Calculated properties

- InGaZnO$_{4}$ (amorphous, quench rate = 3 K/ps), O atom (neighbours In at 2.07 Å (which has 5 O), In at 2.11 Å (5 O), In at 2.15 Å (6 O); 2.51 Å from the defect) at an O vacancy holding one H (charge -1; as H on metal; the missing O was bonded to 1 In, 1 Ga and 2 Zn; nearest metals Ga at 1.7 Å, Zn at 1.9 Å, In at 2.4 Å, Zn at 2.5 Å and Ga at 3.5 Å): r2SCAN meta-GGA (remark: not checked against measurements; a learned potential made the glass; it may ionize in a larger cell; metals trap two of the electrons, and in HSE06 such forms are almost never as stable as charge +1; without the cell's charged background, about 0.2 eV higher per unit of positive charge; with the core hole its sign may differ) initial-state chemical shift of the O 1s binding energy from its mean in the defect-free film -0.17 eV, ΔE$_{B}$(O 1s, initial state) with respect to the same site in the defect-free cell -0.95 eV